Relaxed structures from a DFT study of a neutral Sb atom on Si's site in clean Si(001)-2×1, strained by +3.0% in its plane

They can include metastable forms and reference structures, such as a clean host or a free molecule. Learned potentials proposed many of the starting structures, and made any amorphous part.

A slab (H32SbSi223, net moment 1 μB), relaxed in r2SCAN+rVV10 with the first 64 atoms held:
256
Lattice="15.836 0 0 0 15.836 0 0 0 30" pbc="T T F"
H 1.154 1.98 6
H 2.805 1.98 6
H 5.113 1.98 6
H 6.764 1.98 6
H 9.072 1.98 6
H 10.723 1.98 6
H 13.031 1.98 6
H 14.682 1.98 6
H 1.154 5.939 6
H 2.805 5.939 6
H 5.113 5.939 6
H 6.764 5.939 6
H 9.072 5.939 6
H 10.723 5.939 6
H 13.031 5.939 6
H 14.682 5.939 6
H 1.154 9.898 6
H 2.805 9.898 6
H 5.113 9.898 6
H 6.764 9.898 6
H 9.072 9.898 6
H 10.723 9.898 6
H 13.031 9.898 6
H 14.682 9.898 6
H 1.154 13.857 6
H 2.805 13.857 6
H 5.113 13.857 6
H 6.764 13.857 6
H 9.072 13.857 6
H 10.723 13.857 6
H 13.031 13.857 6
H 14.682 13.857 6
Si 0 1.98 6.942
Si 3.959 1.98 6.942
Si 7.918 1.98 6.942
Si 11.877 1.98 6.942
Si 0 5.939 6.942
Si 3.959 5.939 6.942
Si 7.918 5.939 6.942
Si 11.877 5.939 6.942
Si 0 9.898 6.942
Si 3.959 9.898 6.942
Si 7.918 9.898 6.942
Si 11.877 9.898 6.942
Si 0 13.857 6.942
Si 3.959 13.857 6.942
Si 7.918 13.857 6.942
Si 11.877 13.857 6.942
Si 0 0 8.273
Si 3.959 0 8.273
Si 7.918 0 8.273
Si 11.877 0 8.273
Si 0 3.959 8.273
Si 3.959 3.959 8.273
Si 7.918 3.959 8.273
Si 11.877 3.959 8.273
Si 0 7.918 8.273
Si 3.959 7.918 8.273
Si 7.918 7.918 8.273
Si 11.877 7.918 8.273
Si 0 11.877 8.273
Si 3.959 11.877 8.273
Si 7.918 11.877 8.273
Si 11.877 11.877 8.273
Si 1.98 0 9.597
Si 5.939 0 9.604
Si 9.898 0 9.597
Si 13.856 0 9.604
Si 1.979 3.959 9.597
Si 5.939 3.959 9.604
Si 9.897 3.959 9.597
Si 13.856 3.959 9.604
Si 1.98 7.918 9.597
Si 5.939 7.918 9.604
Si 9.898 7.918 9.597
Si 13.856 7.918 9.604
Si 1.98 11.877 9.597
Si 5.939 11.877 9.604
Si 9.897 11.877 9.597
Si 13.856 11.877 9.604
Si 1.98 1.979 10.922
Si 5.939 1.979 10.935
Si 9.897 1.979 10.922
Si 13.856 1.979 10.935
Si 1.98 5.939 10.922
Si 5.939 5.939 10.935
Si 9.897 5.939 10.922
Si 13.856 5.939 10.935
Si 1.98 9.898 10.922
Si 5.939 9.898 10.935
Si 9.897 9.898 10.922
Si 13.856 9.898 10.935
Si 1.98 13.856 10.922
Si 5.939 13.856 10.935
Si 9.897 13.856 10.922
Si 13.855 13.856 10.935
Si 0.008 1.978 12.256
Si 3.952 1.98 12.257
Si 7.926 1.979 12.257
Si 11.869 1.979 12.257
Si 0.008 5.939 12.255
Si 3.952 5.939 12.256
Si 7.926 5.939 12.257
Si 11.868 5.939 12.256
Si 0.008 9.898 12.257
Si 3.952 9.899 12.257
Si 7.926 9.898 12.258
Si 11.868 9.899 12.257
Si 0.007 13.856 12.255
Si 3.952 13.856 12.257
Si 7.926 13.856 12.257
Si 11.868 13.856 12.257
Si 3.948 0 13.585
Si 7.927 -0.001 13.586
Si 11.862 -0.001 13.585
Si 0.014 3.959 13.583
Si 3.952 3.96 13.585
Si 7.931 3.959 13.584
Si 11.868 3.959 13.584
Si 0.008 7.918 13.585
Si 3.946 7.919 13.583
Si 7.926 7.918 13.586
Si 11.862 7.919 13.584
Si 0.013 11.878 13.584
Si 3.953 11.877 13.587
Si 7.932 11.877 13.587
Si 11.867 11.878 13.587
Si 0.008 15.834 13.583
Si 5.936 0 14.89
Si 9.894 -0.001 14.94
Si 1.983 3.959 14.936
Si 5.942 3.959 14.889
Si 9.9 3.958 14.937
Si 13.86 3.959 14.885
Si 1.977 7.919 14.937
Si 5.935 7.919 14.888
Si 9.894 7.919 14.94
Si 13.852 7.919 14.886
Si 1.983 11.879 14.937
Si 5.945 11.878 14.893
Si 9.899 11.878 14.942
Si 13.86 11.877 14.889
Si 1.978 15.833 14.935
Si 13.853 15.833 14.885
Si 5.94 1.98 16.208
Si 13.857 1.977 16.198
Si 5.938 5.94 16.205
Si 13.853 5.939 16.201
Si 5.939 9.896 16.207
Si 13.855 9.897 16.206
Si 5.942 13.859 16.211
Si 13.859 13.856 16.207
Si 1.978 1.977 16.271
Si 9.897 1.981 16.278
Si 1.978 5.939 16.275
Si 9.897 5.937 16.277
Si 1.976 9.9 16.274
Si 9.896 9.897 16.282
Si 1.986 13.857 16.279
Si 9.898 13.857 16.283
Si 3.994 1.972 17.564
Si 7.88 1.98 17.574
Si 11.919 1.976 17.562
Si 15.796 1.975 17.561
Si 3.996 5.94 17.568
Si 7.879 5.94 17.57
Si 11.914 5.934 17.569
Si 15.794 5.939 17.563
Si 3.994 9.907 17.564
Si 7.878 9.898 17.576
Si 11.915 9.896 17.572
Si 15.796 9.899 17.569
Si 4.003 13.858 17.576
Si 7.881 13.86 17.579
Si 11.918 13.856 17.571
Si 15.804 13.857 17.568
Si 4.034 0.001 18.905
Si 7.894 0.006 18.91
Si 11.949 0.003 18.894
Si 15.811 0 18.895
Si 3.98 3.952 18.887
Si 7.853 3.964 18.899
Si 11.919 3.952 18.892
Si 15.757 3.955 18.882
Si 4.01 7.928 18.886
Si 7.884 7.914 18.903
Si 11.939 7.913 18.898
Si 15.793 7.916 18.893
Si 3.995 11.878 18.903
Si 7.848 11.877 18.904
Si 11.911 11.876 18.899
Si 15.777 11.879 18.895
Si 2.008 0.008 20.117
Si 9.933 0.006 20.121
Si 9.885 3.938 20.106
Si 1.941 3.954 20.094
Si 1.99 7.913 20.109
Si 9.916 7.929 20.128
Si 1.962 11.877 20.118
Si 9.875 11.882 20.112
Si 13.887 0.004 20.329
Si 5.904 3.933 20.325
Si 13.837 3.952 20.339
Si 5.946 7.944 20.322
Si 13.872 7.906 20.338
Si 13.843 11.881 20.331
Si 5.97 0.01 20.35
Si 5.917 11.882 20.352
Si 1.98 1.988 21.398
Si 9.92 1.979 21.419
Si 1.939 5.93 21.379
Si 9.997 5.921 21.357
Si 1.994 9.898 21.402
Si 9.907 9.911 21.414
Si 2 13.856 21.407
Si 9.906 13.859 21.4
Si 5.772 5.944 21.63
Si 5.959 1.983 21.743
Si 13.873 1.974 21.713
Si 13.857 5.927 21.722
Si 5.942 9.897 21.732
Si 13.841 9.897 21.693
Si 5.957 13.869 21.725
Si 13.84 13.862 21.7
Si 3.84 1.906 22.916
Si 11.788 1.867 22.916
Si 8.077 2.046 22.937
Si 0.129 2.093 22.92
Si 0.112 5.818 22.925
Si 3.757 6.025 22.916
Si 11.77 5.998 22.936
Si 3.836 9.793 22.916
Si 11.767 9.822 22.919
Si 0.101 9.909 22.881
Si 8.046 10.073 22.928
Si 0.106 13.843 22.881
Si 8.059 13.773 22.915
Si 3.853 13.955 22.911
Si 11.755 13.951 22.915
Sb 8.005 5.837 23.04
Si 1.032 0.045 23.609
Si 2.915 3.949 23.621
Si 10.934 3.91 23.643
Si 1.024 7.87 23.605
Si 10.882 11.888 23.604
Si 8.957 15.82 23.587
Si 9.055 8.11 23.655
Si 3.145 11.877 23.742
Si 0.856 11.876 23.936
Si 3.25 0.013 24.242
Si 0.693 3.955 24.311
Si 3.237 7.912 24.279
Si 11.266 7.928 24.312
Si 8.654 11.922 24.306
Si 11.178 15.829 24.288
Si 8.737 3.751 24.528

A slab (H32SbSi223, net moment 3 μB), relaxed in r2SCAN+rVV10 with the first 64 atoms held:
256
Lattice="15.836 0 0 0 15.836 0 0 0 30" pbc="T T F"
H 1.154 1.98 6
H 2.805 1.98 6
H 5.113 1.98 6
H 6.764 1.98 6
H 9.072 1.98 6
H 10.723 1.98 6
H 13.031 1.98 6
H 14.682 1.98 6
H 1.154 5.939 6
H 2.805 5.939 6
H 5.113 5.939 6
H 6.764 5.939 6
H 9.072 5.939 6
H 10.723 5.939 6
H 13.031 5.939 6
H 14.682 5.939 6
H 1.154 9.898 6
H 2.805 9.898 6
H 5.113 9.898 6
H 6.764 9.898 6
H 9.072 9.898 6
H 10.723 9.898 6
H 13.031 9.898 6
H 14.682 9.898 6
H 1.154 13.857 6
H 2.805 13.857 6
H 5.113 13.857 6
H 6.764 13.857 6
H 9.072 13.857 6
H 10.723 13.857 6
H 13.031 13.857 6
H 14.682 13.857 6
Si 0 1.98 6.942
Si 3.959 1.98 6.942
Si 7.918 1.98 6.942
Si 11.877 1.98 6.942
Si 0 5.939 6.942
Si 3.959 5.939 6.942
Si 7.918 5.939 6.942
Si 11.877 5.939 6.942
Si 0 9.898 6.942
Si 3.959 9.898 6.942
Si 7.918 9.898 6.942
Si 11.877 9.898 6.942
Si 0 13.857 6.942
Si 3.959 13.857 6.942
Si 7.918 13.857 6.942
Si 11.877 13.857 6.942
Si 0 0 8.273
Si 3.959 0 8.273
Si 7.918 0 8.273
Si 11.877 0 8.273
Si 0 3.959 8.273
Si 3.959 3.959 8.273
Si 7.918 3.959 8.273
Si 11.877 3.959 8.273
Si 0 7.918 8.273
Si 3.959 7.918 8.273
Si 7.918 7.918 8.273
Si 11.877 7.918 8.273
Si 0 11.877 8.273
Si 3.959 11.877 8.273
Si 7.918 11.877 8.273
Si 11.877 11.877 8.273
Si 1.98 0 9.597
Si 5.939 0 9.604
Si 9.897 0 9.597
Si 13.856 0 9.604
Si 1.98 3.959 9.597
Si 5.939 3.959 9.604
Si 9.898 3.959 9.598
Si 13.857 3.959 9.604
Si 1.979 7.918 9.597
Si 5.938 7.918 9.604
Si 9.897 7.918 9.597
Si 13.856 7.918 9.604
Si 1.98 11.877 9.597
Si 5.939 11.877 9.604
Si 9.898 11.877 9.598
Si 13.856 11.877 9.604
Si 1.98 1.979 10.922
Si 5.939 1.98 10.935
Si 9.897 1.98 10.922
Si 13.856 1.979 10.935
Si 1.98 5.938 10.922
Si 5.938 5.938 10.935
Si 9.897 5.939 10.923
Si 13.856 5.938 10.935
Si 1.98 9.897 10.922
Si 5.938 9.897 10.935
Si 9.897 9.897 10.923
Si 13.857 9.897 10.935
Si 1.98 13.857 10.922
Si 5.939 13.857 10.935
Si 9.897 13.857 10.922
Si 13.855 13.857 10.934
Si 0.008 1.979 12.256
Si 3.952 1.979 12.257
Si 7.926 1.979 12.257
Si 11.869 1.979 12.257
Si 0.008 5.938 12.256
Si 3.951 5.939 12.256
Si 7.925 5.938 12.257
Si 11.87 5.939 12.257
Si 0.008 9.897 12.257
Si 3.952 9.897 12.257
Si 7.925 9.897 12.257
Si 11.869 9.897 12.257
Si 0.007 13.857 12.254
Si 3.952 13.857 12.257
Si 7.926 13.856 12.257
Si 11.868 13.857 12.256
Si 0.013 -0.001 13.583
Si 3.953 0 13.586
Si 7.932 0 13.584
Si 11.868 0 13.586
Si 0.008 3.959 13.585
Si 3.946 3.959 13.584
Si 7.926 3.959 13.585
Si 11.863 3.959 13.584
Si 0.014 7.917 13.584
Si 3.951 7.918 13.586
Si 7.929 7.917 13.586
Si 11.87 7.918 13.586
Si 0.008 11.878 13.583
Si 3.947 11.877 13.584
Si 7.926 11.877 13.585
Si 11.863 11.878 13.584
Si 5.944 -0.001 14.89
Si 9.899 -0.001 14.939
Si 13.86 0 14.888
Si 1.977 3.958 14.937
Si 5.934 3.959 14.888
Si 9.894 3.959 14.938
Si 13.852 3.959 14.887
Si 1.982 7.918 14.938
Si 5.94 7.918 14.893
Si 9.899 7.918 14.936
Si 13.863 7.918 14.89
Si 1.977 11.879 14.935
Si 5.936 11.877 14.889
Si 9.894 11.877 14.938
Si 13.853 11.879 14.885
Si 1.982 15.834 14.935
Si 5.939 1.98 16.206
Si 13.854 1.98 16.205
Si 5.936 5.936 16.209
Si 13.856 5.936 16.207
Si 5.938 9.899 16.21
Si 13.86 9.901 16.201
Si 5.943 13.855 16.209
Si 13.858 13.857 16.206
Si 1.976 1.977 16.273
Si 9.896 1.98 16.278
Si 1.978 5.937 16.277
Si 9.897 5.94 16.276
Si 1.977 9.901 16.272
Si 9.897 9.896 16.276
Si 1.985 13.856 16.277
Si 9.898 13.856 16.278
Si 3.993 1.969 17.562
Si 7.879 1.98 17.572
Si 11.914 1.98 17.57
Si 15.795 1.979 17.568
Si 3.993 5.935 17.573
Si 7.88 5.939 17.569
Si 11.913 5.942 17.569
Si 15.798 5.937 17.571
Si 3.991 9.906 17.567
Si 7.881 9.898 17.572
Si 11.919 9.899 17.561
Si 15.8 9.904 17.568
Si 4.003 13.855 17.573
Si 7.883 13.853 17.574
Si 11.917 13.856 17.568
Si 15.803 13.857 17.566
Si 7.852 0 18.897
Si 11.91 0 18.896
Si 15.773 -0.001 18.893
Si 4.007 3.943 18.89
Si 7.884 3.963 18.9
Si 11.936 3.963 18.896
Si 15.794 3.954 18.901
Si 3.979 7.926 18.888
Si 7.854 7.914 18.899
Si 11.919 7.924 18.893
Si 15.762 7.922 18.889
Si 4.032 11.881 18.908
Si 7.895 11.872 18.905
Si 11.947 11.873 18.89
Si 15.812 11.884 18.9
Si 3.998 15.834 18.902
Si 1.961 -0.001 20.112
Si 1.989 3.949 20.124
Si 9.914 3.948 20.127
Si 1.946 7.924 20.103
Si 9.885 7.939 20.107
Si 2.009 11.882 20.129
Si 9.933 11.871 20.118
Si 9.875 15.831 20.11
Si 5.947 3.933 20.318
Si 13.866 3.969 20.336
Si 5.904 7.944 20.324
Si 13.838 7.924 20.34
Si 5.972 11.867 20.345
Si 13.882 11.875 20.324
Si 5.923 15.83 20.344
Si 13.839 15.832 20.329
Si 1.991 1.96 21.417
Si 9.905 1.966 21.413
Si 1.94 5.944 21.384
Si 9.995 5.956 21.358
Si 1.983 9.894 21.405
Si 9.92 9.899 21.419
Si 1.999 13.875 21.419
Si 9.905 13.854 21.396
Si 5.771 5.932 21.626
Si 5.95 1.975 21.722
Si 13.832 1.98 21.69
Si 13.854 5.948 21.719
Si 5.956 9.897 21.741
Si 13.87 9.906 21.709
Si 5.965 13.846 21.716
Si 13.833 13.849 21.694
Si 8.046 1.802 22.927
Si 0.083 1.968 22.888
Si 3.853 2.074 22.914
Si 11.762 2.056 22.921
Si 3.76 5.846 22.914
Si 11.768 5.878 22.936
Si 0.111 6.045 22.915
Si 0.127 9.798 22.913
Si 8.074 9.832 22.934
Si 3.841 9.986 22.918
Si 11.787 10.009 22.914
Si 3.869 13.762 22.911
Si 11.752 13.763 22.913
Si 0.089 13.864 22.887
Si 8.06 13.939 22.912
Sb 8.001 6.037 23.039
Si 1.011 3.989 23.607
Si 2.93 7.932 23.605
Si 10.932 7.966 23.637
Si 1.028 11.846 23.609
Si 8.955 11.892 23.584
Si 10.876 15.825 23.599
Si 9.049 3.765 23.654
Si 3.163 15.833 23.722
Si 0.821 15.833 23.968
Si 3.235 3.954 24.28
Si 11.259 3.95 24.313
Si 0.71 7.921 24.274
Si 3.253 11.877 24.261
Si 11.175 11.884 24.282
Si 8.65 15.789 24.308
Si 8.736 8.127 24.523

A slab (H32SbSi223, net moment 1 μB), relaxed in r2SCAN+rVV10 with the first 64 atoms held:
256
Lattice="15.836 0 0 0 15.836 0 0 0 30" pbc="T T F"
H 1.154 1.98 6
H 2.805 1.98 6
H 5.113 1.98 6
H 6.764 1.98 6
H 9.072 1.98 6
H 10.723 1.98 6
H 13.031 1.98 6
H 14.682 1.98 6
H 1.154 5.939 6
H 2.805 5.939 6
H 5.113 5.939 6
H 6.764 5.939 6
H 9.072 5.939 6
H 10.723 5.939 6
H 13.031 5.939 6
H 14.682 5.939 6
H 1.154 9.898 6
H 2.805 9.898 6
H 5.113 9.898 6
H 6.764 9.898 6
H 9.072 9.898 6
H 10.723 9.898 6
H 13.031 9.898 6
H 14.682 9.898 6
H 1.154 13.857 6
H 2.805 13.857 6
H 5.113 13.857 6
H 6.764 13.857 6
H 9.072 13.857 6
H 10.723 13.857 6
H 13.031 13.857 6
H 14.682 13.857 6
Si 0 1.98 6.942
Si 3.959 1.98 6.942
Si 7.918 1.98 6.942
Si 11.877 1.98 6.942
Si 0 5.939 6.942
Si 3.959 5.939 6.942
Si 7.918 5.939 6.942
Si 11.877 5.939 6.942
Si 0 9.898 6.942
Si 3.959 9.898 6.942
Si 7.918 9.898 6.942
Si 11.877 9.898 6.942
Si 0 13.857 6.942
Si 3.959 13.857 6.942
Si 7.918 13.857 6.942
Si 11.877 13.857 6.942
Si 0 0 8.273
Si 3.959 0 8.273
Si 7.918 0 8.273
Si 11.877 0 8.273
Si 0 3.959 8.273
Si 3.959 3.959 8.273
Si 7.918 3.959 8.273
Si 11.877 3.959 8.273
Si 0 7.918 8.273
Si 3.959 7.918 8.273
Si 7.918 7.918 8.273
Si 11.877 7.918 8.273
Si 0 11.877 8.273
Si 3.959 11.877 8.273
Si 7.918 11.877 8.273
Si 11.877 11.877 8.273
Si 1.98 0 9.597
Si 5.939 0 9.604
Si 9.898 0 9.598
Si 13.856 0 9.604
Si 1.979 3.959 9.597
Si 5.938 3.959 9.604
Si 9.897 3.959 9.597
Si 13.856 3.959 9.604
Si 1.98 7.918 9.597
Si 5.939 7.918 9.604
Si 9.898 7.918 9.598
Si 13.857 7.918 9.604
Si 1.98 11.877 9.597
Si 5.939 11.877 9.604
Si 9.897 11.877 9.597
Si 13.856 11.877 9.604
Si 1.98 1.98 10.922
Si 5.938 1.98 10.935
Si 9.897 1.98 10.923
Si 13.857 1.979 10.935
Si 1.98 5.939 10.922
Si 5.938 5.939 10.935
Si 9.897 5.938 10.923
Si 13.856 5.939 10.935
Si 1.98 9.898 10.922
Si 5.939 9.897 10.935
Si 9.897 9.897 10.922
Si 13.856 9.898 10.935
Si 1.98 13.856 10.922
Si 5.939 13.856 10.935
Si 9.897 13.857 10.922
Si 13.856 13.856 10.934
Si 0.008 1.979 12.256
Si 3.952 1.98 12.257
Si 7.925 1.979 12.257
Si 11.87 1.98 12.257
Si 0.008 5.939 12.256
Si 3.951 5.939 12.256
Si 7.925 5.938 12.257
Si 11.869 5.938 12.257
Si 0.008 9.897 12.256
Si 3.952 9.898 12.257
Si 7.926 9.897 12.257
Si 11.869 9.898 12.257
Si 0.007 13.856 12.254
Si 3.952 13.856 12.257
Si 7.926 13.857 12.257
Si 11.868 13.856 12.256
Si 3.947 0 13.584
Si 7.926 0 13.585
Si 11.863 0 13.584
Si 0.014 3.959 13.584
Si 3.95 3.96 13.586
Si 7.929 3.959 13.586
Si 11.87 3.96 13.586
Si 0.008 7.918 13.585
Si 3.945 7.918 13.584
Si 7.926 7.917 13.586
Si 11.863 7.918 13.584
Si 0.013 11.877 13.583
Si 3.953 11.877 13.586
Si 7.931 11.877 13.584
Si 11.868 11.878 13.586
Si 0.009 15.834 13.583
Si 5.936 0 14.89
Si 9.894 0 14.938
Si 1.982 3.959 14.938
Si 5.939 3.959 14.893
Si 9.899 3.959 14.936
Si 13.863 3.959 14.89
Si 1.977 7.919 14.937
Si 5.934 7.918 14.888
Si 9.894 7.918 14.938
Si 13.852 7.918 14.887
Si 1.982 11.879 14.935
Si 5.944 11.878 14.89
Si 9.899 11.877 14.939
Si 13.86 11.877 14.888
Si 1.977 15.834 14.935
Si 13.854 15.834 14.885
Si 5.937 1.978 16.211
Si 13.86 1.976 16.202
Si 5.935 5.941 16.209
Si 13.857 5.94 16.207
Si 5.939 9.897 16.206
Si 13.854 9.897 16.205
Si 5.943 13.858 16.209
Si 13.859 13.856 16.205
Si 1.977 1.976 16.273
Si 9.897 1.981 16.275
Si 1.977 5.939 16.277
Si 9.897 5.937 16.275
Si 1.976 9.9 16.273
Si 9.896 9.897 16.278
Si 1.985 13.857 16.277
Si 9.898 13.857 16.278
Si 3.99 1.97 17.568
Si 7.881 1.98 17.572
Si 11.919 1.978 17.561
Si 15.8 1.974 17.569
Si 3.993 5.94 17.573
Si 7.88 5.939 17.569
Si 11.913 5.934 17.568
Si 15.798 5.941 17.572
Si 3.993 9.907 17.562
Si 7.879 9.898 17.572
Si 11.914 9.897 17.569
Si 15.795 9.899 17.568
Si 4.003 13.857 17.573
Si 7.883 13.861 17.574
Si 11.917 13.856 17.567
Si 15.803 13.857 17.566
Si 7.895 0.006 18.905
Si 11.946 0.003 18.889
Si 3.978 3.951 18.89
Si 7.853 3.963 18.899
Si 11.92 3.952 18.893
Si 15.764 3.956 18.891
Si 4.007 7.934 18.89
Si 7.885 7.914 18.899
Si 11.936 7.913 18.895
Si 15.794 7.924 18.9
Si 3.998 11.878 18.901
Si 7.852 11.878 18.897
Si 11.91 11.876 18.895
Si 15.773 11.879 18.893
Si 4.032 15.832 18.908
Si 15.812 15.829 18.901
Si 9.933 0.006 20.117
Si 9.886 3.937 20.106
Si 1.946 3.954 20.107
Si 1.989 7.926 20.123
Si 9.915 7.929 20.126
Si 1.961 11.879 20.111
Si 9.875 11.882 20.11
Si 2.008 15.832 20.13
Si 5.973 0.011 20.345
Si 13.881 0.003 20.323
Si 5.904 3.933 20.325
Si 13.838 3.953 20.34
Si 5.948 7.943 20.318
Si 13.866 7.907 20.335
Si 5.923 11.883 20.344
Si 13.839 11.881 20.328
Si 1.983 1.983 21.407
Si 9.92 1.977 21.418
Si 1.939 5.935 21.388
Si 9.996 5.921 21.356
Si 1.993 9.917 21.414
Si 9.907 9.911 21.412
Si 2.001 13.838 21.418
Si 9.905 13.86 21.396
Si 5.77 5.945 21.627
Si 5.956 1.981 21.741
Si 13.869 1.97 21.709
Si 13.854 5.93 21.719
Si 5.952 9.901 21.721
Si 13.831 9.896 21.688
Si 5.966 13.867 21.715
Si 13.83 13.864 21.693
Si 3.841 1.894 22.919
Si 11.786 1.867 22.914
Si 8.074 2.043 22.933
Si 0.125 2.08 22.913
Si 0.108 5.832 22.918
Si 3.76 6.032 22.916
Si 11.768 6 22.935
Si 3.856 9.798 22.914
Si 11.761 9.821 22.921
Si 0.083 9.902 22.883
Si 8.048 10.073 22.925
Si 8.061 13.772 22.912
Si 0.087 13.856 22.882
Si 3.872 13.96 22.911
Si 11.751 13.951 22.914
Sb 8.002 5.838 23.037
Si 1.029 0.034 23.609
Si 2.93 3.946 23.601
Si 10.932 3.912 23.637
Si 1.011 7.884 23.614
Si 10.877 11.888 23.601
Si 8.955 15.82 23.586
Si 9.048 8.109 23.656
Si 3.162 11.882 23.694
Si 0.825 11.88 23.943
Si 3.255 0.005 24.267
Si 0.712 3.955 24.273
Si 3.237 7.922 24.288
Si 11.259 7.926 24.312
Si 8.65 11.922 24.307
Si 11.175 15.83 24.285
Si 8.737 3.749 24.521
